Computed values

We ran SevenNet-0 (machine-learned potential) on Ti3Rh2NiGaAl2 in Amm2, orthorhombic and found that its bulk modulus B_0 is 146 GPa.
We ran PET-MAD-S 1.6 (machine-learned potential) on cesium sodium bismuth bromide (CsNa2BiBr6) in R3, rhombohedral and found that its bulk modulus B_0 is 14 GPa.